{"formula": "HfTi2V2N5", "sg": "I4/mmm", "case": "(110) surface, 4.2 Å film", "xc": "r²SCAN", "work function φ [eV]": 2.56}
{"formula": "ScAgSn", "sg": "#187", "case": "(11-20) facet, 7.0 Å slab", "xc": "r²SCAN", "work function φ [eV]": 4.24}
{"formula": "Rh3PtAl4", "sg": "P4/mmm", "case": "(110) surface, 4.1 Å film", "xc": "GGA-PBEsol", "work function φ [eV]": 4.87}
{"formula": "YSc2N3", "sg": "#59", "case": "(100) facet, 4.9 Å slab", "xc": "BEEF-vdW", "work function φ [eV]": 3.35}
{"formula": "Mg2RhNiSb2", "sg": "Ibam", "case": "(010) surface, 18.6 Å film", "xc": "GGA-PBEsol", "work function φ [eV]": 3.82}
{"formula": "CrTiSiN", "sg": "#160", "case": "(11-20) facet, 8.7 Å slab", "xc": "HSE06", "work function φ [eV]": 3.35}
{"formula": "Sc2RhGa3", "sg": "#194", "case": "(10-10) facet, 4.5 Å slab", "xc": "HSE12s", "work function φ [eV]": 3.55}
{"formula": "NiCuIn4", "case": "film with its surfaces parallel to the (101) planes, ≈7-Å-thick layer, film plane {111} in the underlying cubic frame", "xc": "r²SCAN", "work function φ [eV]": 4.22}